- LiLuW2O8 (P2/c): DFT (r2SCAN) number of 5d electrons per lutetium atom in filled states 1.1, normalized first moment of the occupied Lu 5d projected density of states about the VBM -3.04 eV, number of 4f electrons per lutetium atom in filled states 14, normalized first moment of the occupied Lu 4f projected density of states about the VBM -1.57 eV, number of 5d electrons per tungsten atom in filled states 3.0, normalized first moment of the occupied W 5d projected density of states about the VBM -3.94 eV
- LuBiCd2O6 (R-3): DFT (r2SCAN) number of 6p electrons per bismuth atom in filled states 1.1, normalized first moment of the occupied Bi 6p projected density of states about the VBM -3.75 eV, number of 4d electrons per cadmium atom in filled states 9.9, normalized first moment of the occupied Cd 4d projected density of states about the VBM -6.30 eV, number of 2p electrons per oxygen atom in filled states 5.1, normalized first moment of the occupied O 2p projected density of states about the VBM -1.73 eV
- Sr3TiTa2O9 (C2/m): r2SCAN+U number of 3d electrons per titanium atom in filled states 2.3, centroid of the occupied Ti 3d PDOS (EF = 0) -4.06 eV, number of 5d electrons per tantalum atom in filled states 2.6, centroid of the occupied Ta 5d PDOS (EF = 0) -7.13 eV, number of 2p electrons per oxygen atom in filled states 5.1, centroid of the occupied O 2p PDOS (EF = 0) -6.28 eV
- LiCaSi2 (Pnma): DFT (r2SCAN) number of 3p electrons per silicon atom in filled states 3.4, centroid of the occupied Si 3p PDOS (EF = 0) -2.69 eV
- Ba6Sr10Ca (P-31m): DFT (r2SCAN) number of 5p electrons per barium atom in filled states 6.0, centroid of the occupied Ba 5p PDOS (EF = 0) -14.57 eV
- Yb2Zr2O5Se2 (I4/mmm): DFT (r2SCAN) number of 5d electrons per ytterbium atom in filled states 1.4, centroid of the occupied Yb 5d PDOS (EF = 0) -3.61 eV, number of 4f electrons per ytterbium atom in filled states 13.4, centroid of the occupied Yb 4f PDOS (EF = 0) -1.10 eV, number of 4d electrons per zirconium atom in filled states 1.8, centroid of the occupied Zr 4d PDOS (EF = 0) -5.00 eV
- IrSbSe (P21/c): DFT (r2SCAN) number of 5d electrons per iridium atom in filled states 8.0, normalized first moment of the occupied Ir 5d projected density of states about the VBM -3.06 eV, number of 5s electrons per antimony atom in filled states 1.6, normalized first moment of the occupied Sb 5s projected density of states about the VBM -9.85 eV, number of 5p electrons per antimony atom in filled states 3.1, normalized first moment of the occupied Sb 5p projected density of states about the VBM -3.89 eV
- Sr3VSi2O8 (P-3m1): r2SCAN+U number of 3d electrons per vanadium atom in filled states 3.5, normalized first moment of the occupied V 3d projected density of states about the VBM -1.20 eV, number of 3p electrons per silicon atom in filled states 0.9, normalized first moment of the occupied Si 3p projected density of states about the VBM -6.42 eV, number of 2p electrons per oxygen atom in filled states 5.2, normalized first moment of the occupied O 2p projected density of states about the VBM -4.96 eV
- Sc(NO3)3 (P21/c): r2SCAN+rVV10 number of 3d electrons per scandium atom in filled states 1.2, normalized first moment of the occupied Sc 3d projected density of states about the VBM -3.40 eV, number of 2p electrons per nitrogen atom in filled states 1.8, normalized first moment of the occupied N 2p projected density of states about the VBM -7.57 eV, number of 2p electrons per oxygen atom in filled states 4.4, normalized first moment of the occupied O 2p projected density of states about the VBM -3.07 eV
- K3AcNp2Se6 (C2/m): r2SCAN+rVV10 number of 5f electrons per neptunium atom in filled states 4.2, normalized first moment of the occupied Np 5f projected density of states about the VBM -0.61 eV, number of 4p electrons per selenium atom in filled states 4.8, normalized first moment of the occupied Se 4p projected density of states about the VBM -2.67 eV
- Y3RhPd2In3 (P-62m): DFT (r2SCAN) number of 5s electrons per indium atom in filled states 1.1, centroid of the occupied In 5s PDOS (EF = 0) -5.91 eV, number of 5p electrons per indium atom in filled states 2.2, centroid of the occupied In 5p PDOS (EF = 0) -2.46 eV
- Cs2AgVS4 (Fddd): r2SCAN+rVV10 number of 3p electrons per sulfur atom in filled states 4.8, normalized first moment of the occupied S 3p projected density of states about the VBM -2.15 eV
- CsBeGaI4 (P21/m): r2SCAN+rVV10 number of 5p electrons per cesium atom in filled states 6.0, normalized first moment of the occupied Cs 5p projected density of states about the VBM -7.91 eV, number of 4s electrons per gallium atom in filled states 2.0, normalized first moment of the occupied Ga 4s projected density of states about the VBM -3.30 eV, number of 4p electrons per gallium atom in filled states 1.0, number of 5p electrons per iodine atom in filled states 5.3
- La2Ti3VO10 (C222): r2SCAN+U number of 5d electrons per lanthanum atom in filled states 1.1, centroid of the occupied La 5d PDOS (EF = 0) -5.92 eV, number of 4f electrons per lanthanum atom in filled states 0.2, centroid of the occupied La 4f PDOS (EF = 0) -4.85 eV, number of 3d electrons per titanium atom in filled states 2.0, centroid of the occupied Ti 3d PDOS (EF = 0) -6.02 eV
- Sr2CuInO3S (P4/nmm): DFT (r2SCAN) number of 2p electrons per oxygen atom in filled states 5.2, normalized first moment of the occupied O 2p projected density of states about the VBM -3.15 eV, number of 3p electrons per sulfur atom in filled states 5.1, normalized first moment of the occupied S 3p projected density of states about the VBM -3.67 eV
- Bi2CuPdO6 (P21/c): r2SCAN+U number of 6s electrons per bismuth atom in filled states 1.8, normalized first moment of the occupied Bi 6s projected density of states about the VBM -8.59 eV, number of 6p electrons per bismuth atom in filled states 1.3, normalized first moment of the occupied Bi 6p projected density of states about the VBM -3.91 eV, number of 3d electrons per copper atom in filled states 9.2, normalized first moment of the occupied Cu 3d projected density of states about the VBM -3.84 eV